Simulation summary

crystal & symmetry & system & theory & remark & result \\
\hline
V-Mn-Ir compound VMnIr2 & P4/mmm & Ru-on-Ir substitution, 1 in 16 & r2SCAN meta-GGA & doubtful & density of states within about 0.4 eV of the Fermi level 0.834 states/eV per atom; spin polarisation near the Fermi level -37.86 %; net spin moment of the cell 15.69 μB; largest spin moment on one atom 3.235 μB \\
D022 TaPd3 & - & Sc-on-Ta substitution, 20% Sc & rev-vdW-DF2 & - & density of states within about 0.4 eV of the Fermi level 0.423 states/eV per atom \\
δ-Al3Ni2 & P-3m1 & - & rSCAN & - & density of states within about 0.4 eV of the Fermi level 0.276 states/eV per atom \\
MgY2Sc & P4mm & neutral Mg interstitial, 32-atom cell & HSE06 hybrid DFT & - & density of states within about 0.4 eV of the Fermi level 0.966 states/eV per atom \\
Ca2MgRh4As3 (calcium magnesium rhodium arsenide) & P-4m2 & P-on-As substitution (4-fold site), 1 in 12 & r2SCAN meta-GGA & - & density of states within about 0.4 eV of the Fermi level 0.411 states/eV per atom \\
Li2ZnSi & P-3m1 & - & WC & - & density of states within about 0.4 eV of the Fermi level 0.077 states/eV per atom \\
Y-Co-Ga compound YCo2Ga2 & I4/mmm & Lu-on-Y substitution, 1 in 5 & r2SCAN+rVV10 & - & density of states within about 0.4 eV of the Fermi level 0.583 states/eV per atom \\
Ti-Ni-Al compound Ti2Ni2Al & P4/mbm & - & HSE06 hybrid DFT & - & density of states within about 0.4 eV of the Fermi level 0.437 states/eV per atom \\
Lu-Ni-Ga compound Lu4NiGa12 & Im-3m & - & r2SCAN-L & doubtful & density of states within about 0.4 eV of the Fermi level 0.229 states/eV per atom \\
Sc4SiTe3 & I4/mmm & - & BEEF-vdW & - & density of states within about 0.4 eV of the Fermi level 0.490 states/eV per atom \\
Ca6O5F & C2/m & Cl-on-O substitution (site 3 of 3), 1 in 15 & r2SCAN meta-GGA & - & density of states within about 0.4 eV of the Fermi level 0.225 states/eV per atom \\
Ta-W-Co compound Ta3WCo8 & P3m1 & neutral missing Co atom (site 3 of 4), 36-atom cell & r2SCAN meta-GGA & - & density of states within about 0.4 eV of the Fermi level 1.145 states/eV per atom; spin polarisation near the Fermi level -19.45 %; largest spin moment on one atom 1.688 μB \\
Ti-Mo-Rh compound Ti8MoRh23 & P4/mmm & - & DFT (PBEsol) & - & density of states within about 0.4 eV of the Fermi level 0.839 states/eV per atom \\
Nb3CN2 & Cmc21 & neutral Nb vacancy (next to 1 C and 5 N), 24-atom cell & vdW-DF3-opt1 & - & density of states within about 0.4 eV of the Fermi level 0.354 states/eV per atom \\
Ti6O (titanium oxide) & P-31c & Se-on-O substitution, 1 in 6 & HSE06 hybrid DFT & - & density of states within about 0.4 eV of the Fermi level 0.485 states/eV per atom \\
ErCoGa5 & P4/mmm & - & HSE06 hybrid DFT & - & density of states within about 0.4 eV of the Fermi level 0.510 states/eV per atom; spin polarisation near the Fermi level -56.70 %; largest spin moment on one atom 2.531 μB \\
Pd4Cu3As & I4/mmm & neutral Cu vacancy (next to 4 As, 2 Cu and 8 Pd), 32-atom cell & r2SCAN meta-GGA & - & density of states within about 0.4 eV of the Fermi level 0.389 states/eV per atom \\
Ba2Ga3Si (barium gallium silicide) & P-6m2 & Al-on-Si substitution, 1 in 4 & HSE06 hybrid DFT & - & density of states within about 0.4 eV of the Fermi level 0.422 states/eV per atom \\
Ba4RhAs (barium rhodium arsenide) & P-1 & - & optPBE-vdW & - & density of states within about 0.4 eV of the Fermi level 0.705 states/eV per atom \\
W-Ru-Al compound W2RuAl5 & P4/mmm & Ga-on-Al substitution (next to 8 Al and 4 W), 1 in 20 & DFT-LDA & - & density of states within about 0.4 eV of the Fermi level 0.608 states/eV per atom \\
Au4AlP10 (gold aluminum phosphide) & R3m & neutral Al antisite on the Au site (4-fold site), 30-atom cell & DFT (PBEsol) & - & density of states within about 0.4 eV of the Fermi level 0.154 states/eV per atom \\
Ir-In compound IrIn5 & I4/mcm & - & HSE06 hybrid DFT & - & density of states within about 0.4 eV of the Fermi level 0.305 states/eV per atom \\
La-Ni-Al compound La3NiAl5 & P31m & Sn-on-Al substitution (9-fold site), 1 in 15 & DFT-LDA & - & density of states within about 0.4 eV of the Fermi level 0.636 states/eV per atom \\
Mn2ZnGa9 & P1 & middle pair & HSE06 hybrid DFT & - & density of states within about 0.4 eV of the Fermi level 0.346 states/eV per atom; spin polarisation near the Fermi level -32.75 %; net spin moment of the cell 12.52 μB; largest spin moment on one atom 3.356 μB \\
ordered Y6PbAs3.5Sb3.5 & P-1 & close pair & r2SCAN+SOC & - & density of states within about 0.4 eV of the Fermi level 0.270 states/eV per atom \\
Mg2Sc3Ni3 & P63/mcm & neutral Mg vacancy, 32-atom cell & DFT-LDA & - & density of states within about 0.4 eV of the Fermi level 0.808 states/eV per atom \\
Ba-Pt-Pd compound Ba4PtPd2 & I-42d & Au-on-Pt substitution, 1 in 4 & vdW-DF-cx & - & density of states within about 0.4 eV of the Fermi level 0.516 states/eV per atom \\
Ti3Pt4Si4 & C2/m & As substituting for Si (next to 6 Pt and 3 Ti), 1 in 12 & r2SCAN meta-GGA & - & density of states within about 0.4 eV of the Fermi level 0.489 states/eV per atom \\
V-Rh-Ni compound V6RhNi & Pm-3 & - & LAK & - & density of states within about 0.4 eV of the Fermi level 0.989 states/eV per atom \\
Hf-Co-Al compound HfCoAl5 & P4/mmm & neutral missing Hf atom, 28-atom cell & HSE12s & - & density of states within about 0.4 eV of the Fermi level 0.263 states/eV per atom \\
Zr-Fe-Rh compound Zr3Fe2Rh & P4/mmm & neutral missing Zr atom (next to 8 Fe and 6 Zr), 24-atom cell & HSE06 hybrid DFT & - & density of states within about 0.4 eV of the Fermi level 0.508 states/eV per atom; spin polarisation near the Fermi level 12.49 %; net spin moment of the cell 13.67 μB; largest spin moment on one atom 2.707 μB \\
Nb3SnS6 (niobium tin sulfide) & P6322 & Sb-on-Nb substitution (site 2 of 2), 1 in 12 & SG4 & - & density of states within about 0.4 eV of the Fermi level 0.328 states/eV per atom \\